Calculated properties

Task: estimate the rVV10 result for a neutral Al vacancy defect (next to 8 Al and 6 Cr) in tetragonal Cr$_3$Al$_4$ (I4/mmm) (supercell size: 35 atoms) (remark: doubtful: the result may owe much to the strain of another method's geometry).
Answer: density of states within about 0.4 eV of the Fermi energy 0.765 states/eV per atom, spin polarisation near the Fermi level -1.16 % and total spin magnetic moment of the cell 9.577 μ_B

Task: estimate the HSE result for Ge on the In site (next to 2 Ir) in orthorhombic BaIrIn$_4$ (Pmma) (on 1 of 16 sublattice sites).
Answer: density of states within about 0.4 eV of the Fermi energy 0.240 states/eV per atom